Al1 La9 Sn2 in No. 123, lead dopant on a tin site, 1 in 4
functional: PBEsol
ΔE_sub: 0.4 eV

Ag3 Al4 Au1 Sr2 in No. 21, indium dopant on an aluminum site (site 2 of 3), 1 in 12
functional: HSE06
ΔE_sub: -0.2 eV

orthorhombic perovskite lanthanum gallate, titanium dopant on a lanthanum site, 1 in 8
functional: r2SCAN
total spin magnetic moment of the cell: 1 μB
maximum site-projected spin moment: 0.830 μB

Ag3 Al1 La1(100) surface in No. 107, 6.4 Å film
functional: HSEsol
calculated energy gap: 0.0 eV

ordered Mg₀.₂Hg₀.₈Te(010) surface in No. 160, 9.2 Å film
functional: HSE06
calculated direct gap E_g,dir: 1.574 eV

ordered In₀.₇₅Ga₀.₂₅Bi in No. 215, germanium dopant on a gallium site, 1 in 4
functional: r2SCAN
length of lattice vector a: 6.468 Å
mean dopant–neighbour distance over the 10 closest atoms: 3.219 Å
lattice volume change on a per-atom basis: 0.473 %

RbSb in P21/c, S substituting for Sb (8-fold site), 1 in 16
functional: LDA
calculated HOMO-LUMO energy gap ΔE_HL: 0.129 eV

Br3 Cs1 Pd1(010) surface in No. 12, 5.4 Å film
functional: HSE12+SOC
ionisation energy: 7.5 eV

Cl6 Mg2 Mn1, neutral antisite magnesium on the chlorine sublattice (next to 2 Mg and 1 Mn) in a sheet, 27-atom cell
functional: HSE06
remark: doubtful
ionisation energy: 4.4 eV

Cu1 Hf1 Pd1 in No. 123
functional: WC
electronic density of states near the Fermi level (within about 0.4 eV): 0.457 states/eV per atom

Ag1 Cu1 Sr1 in No. 187
functional: PET-OMAD-S (machine-learned potential)
formation energy per atom: -0.1 eV/atom

La2Pt4NiGa3 in P-4m2, neutral Ni-on-Pt antisite (site 3 of 3), 30-atom cell, from the pure elements
functional: HSE06
remark: doubtful: it includes the strain energy of another functional's geometry
energy of formation: 1.2 eV